Simulation summary

amorphous indium gallium zinc oxide with an atomic ratio of In:Ga:Zn = 1:3:6, O atom (neighbours Ga at 1.80 Å (which has 4 O), Zn at 1.89 Å (4 O), Zn at 1.95 Å (4 O)), defect-free quenched configuration #8, spectral broadening 1 eV, measured ZnO peak used as the energy calibration standard; r2SCAN with a full core hole (remark: such values missed their lab check; a learned potential made the glass); location of the 5th of 5 maxima in the O K-edge absorption cross-section: 545.9 eV